Calculated properties

Task: estimate the HSE06 result for a (010)-oriented monoclinic CaZnAs surface (space group C2/m) (10.5 Å thick).
Answer: ionization potential (IP) 3.6 eV

Task: estimate the r²SCAN+rVV10 result for a (111)-oriented cubic Ti₂Rh₆B surface (space group Fm3̄m) (9.0 Å thick).
Answer: electronic density of states near the Fermi level (within about 0.2 eV) 0.916 states/eV per atom

Task: estimate the mBEEF result for the (110) surface of Cu8Ge (space group I4/mmm) (10.7 Å film).
Answer: electronic density of states near the Fermi level (within about 0.2 eV) 0.309 states/eV per atom

Q: What does HSE06 give for a neutral Cu vacancy in tetragonal PdCu₂ (space group I4/mmm) (27-atom supercell, Pd-rich conditions) (remark: doubtful: it includes the strain energy of another functional's geometry)?
A: The defect formation energy is 0.8 eV.

Task: estimate the HSE06 result for a (010)-oriented monoclinic Tl₂Cu₂ZrS₄ surface (space group C2/m) (7.4 Å thick).
Answer: calculated lowest direct band-gap energy E_dir 2.335 eV

Q: What does mTASK give for a (001) film of ScZrBi (about 8 Å thick (on the ordered crystal's own axes))?
A: The electronic density of states near the Fermi level (within about 0.2 eV) is 0.547 states/eV per atom.

Q: What does PBEsol give for a (112̄0)-oriented hexagonal Ag₃Al surface (space group P6̄m2) (8.7 Å thick) (remark: doubtful)?
A: The vacuum work function is 4.4 eV.

Task: estimate the HISS result for a neutral As-on-N antisite (next to 3 Ga and 1 In) in monoclinic InGa₃N₂As₂ (space group Pm) (supercell of 32 atoms).
Answer: electronic density of states near the Fermi level (within about 0.4 eV) 0.033 states/eV per atom

Task: estimate the r2SCAN result for a neutral Li interstitial in HfTi2O6 (space group P1) (36-atom cell).
Answer: total magnetic moment per cell 1 μB and max. atomic spin moment ms 0.328 μB

Q: What does r²SCAN+SOC give for the (110) surface of Ta5W4Cu (space group P4/mmm) (6.8 Å film)?
A: The surface energy σ is 3.0 J m-2.

Q: What does r2SCAN give for cubic Mn₃BeSe₄ (space group P4̄3m) (remark: not the ground state)?
A: The V/N is 23 Å3/atom.

Task: estimate the HSE06 result for a neutral Zr-on-In antisite in Zr4InSiC2 (space group P-6m2) (32-atom cell).
Answer: electronic density of states near the Fermi level (within about 0.4 eV) 0.354 states/eV per atom

Task: estimate the SevenNet-0 (machine-learned potential) result for orthorhombic BaCaCdPBi (space group Cmc2₁).
Answer: formation energy -0.9 eV atom⁻¹

Task: estimate the SevenNet-0 (machine-learned potential) result for rhombohedral RuIr₃ (space group R3̄m).
Answer: formation energy 0.0 eV atom⁻¹

Task: estimate the rVV10 result for a nanosheet of monoclinic Bi₂Sb₂S₃Te₃ (space group Pm) (1L).
Answer: electron effective mass 0.14 m0

Q: What does WC give for a sheet of CuSO4 (remark: doubtful)?
A: The vacuum work function is 6.9 eV.

Task: estimate the LDA result for Br substituting for S (4-fold site) in Rh3S8 (space group R-3) (1 in 24) (remark: doubtful: it includes the strain energy of another functional's geometry).
Answer: energy of substitution 1.0 eV

Task: estimate the HSE06 result for Cd substituting for Pd in tetragonal PdNi₂Sn (space group P4/mmm) (1 in every 8 substituted) (remark: doubtful: the average over energy may be far from the value at the Fermi level itself, and can even change the other way).
Answer: electronic density of states near the Fermi level (within about 0.4 eV) 0.256 states/eV per atom

Q: What does HSE12 give for V2SeS3H2 (space group Pm)?
A: The photon energy at which the absorption coefficient reaches 10 μm⁻¹ is 2.852 eV, the reflectance R at λ = 589 nm is 34.94 %, the refractive index at a wavelength of 589 nm is 3.891, the extinction coefficient κ (λ = 589 nm) is 0.001, the refractive index at a wavelength of 193 nm is 1.901 and the extinction coefficient κ (λ = 193 nm) is 2.619.

Q: What does PBEsol give for the (10-10) surface of WRh5 (space group P-62m) (4.1 Å film)?
A: The electronic density of states near the Fermi level (within about 0.2 eV) is 1.633 states/eV per atom.

Task: estimate the r2SCAN result for H substituting for N in ε-tantalum(III) nitride (space group P6̄2m) (1 in every 18 substituted).
Answer: lattice parameter a 5.190 angstrom, lattice parameter c 2.922 angstrom, average distance from the dopant site to its 5 nearest neighbors 2.125 angstrom and ΔV_atom/V_atom -0.271 %

Q: What does LDA give for a nanosheet of monoclinic HfZrSe₂Te₂ (space group Pm) (1L) (remark: doubtful: it includes the strain energy of another functional's geometry)?
A: The formation energy is -1.0 eV atom⁻¹.

Task: estimate the BEEF-vdW result for Hf2AsP (space group R3m).
Answer: electronic density of states near the Fermi level (within about 0.4 eV) 0.200 states/eV per atom

Task: estimate the r2SCAN result for tetragonal BeGeSb₂ (space group I4̄2d) (remark: doubtful: the gap is so narrow that the bands may be inverted).
Answer: reciprocal of the direction-averaged inverse hole effective mass 0.139 m0

Q: What does r2SCAN give for a neutral Rh vacancy in trigonal IrRhNiAl₃ (space group P3m1) (supercell of 36 atoms)?
A: The mean outward relaxation of the nearest neighbours around the defect is -0.081 angstrom and the maximum change in position of a host atom is 0.104 angstrom.

Q: What does r²SCAN-L give for B substituting for P in orthorhombic tungsten monophosphide (1 in every 16 substituted)?
A: The electronic density of states near the Fermi level (within about 0.4 eV) is 0.439 states/eV per atom.

Q: What does vdW-DF-C09 give for a nanosheet of rhombohedral Te₂Se (space group R3m) (2 ML) (remark: doubtful)?
A: The ionization potential (IP) is 5.9 eV.

Q: What does LDA give for a (112̄0)-oriented trigonal GaBAs₂ surface (space group P3m1) (14.6 Å thick) (remark: doubtful)?
A: The vacuum work function is 4.5 eV.

Q: What does LDA give for a (101̄1)-oriented rhombohedral La₄InGa₂ surface (space group R3̄m) (4.5 Å thick) (remark: doubtful: it includes the strain energy of another functional's geometry)?
A: The surface energy σ is 1.0 J m-2.

Task: estimate the HSE06 result for a (010)-oriented monoclinic Y₃Sc₇ surface (space group C2/m) (7.0 Å thick).
Answer: calculated bandgap energy 0.0 eV

Q: What does LDA give for a nanosheet of monoclinic Bi₂Sb₂Ga₂Te₉ (space group C2/m) (2 ML) (remark: doubtful: the gap is so narrow that the bands may be crossed or inverted)?
A: The calculated lowest direct band-gap energy E_dir is 0.240 eV.

Q: What does PBEsol give for a (001)-oriented orthorhombic ScPdGa surface (space group Pnma) (3.7 Å thick)?
A: The vacuum work function is 4.4 eV.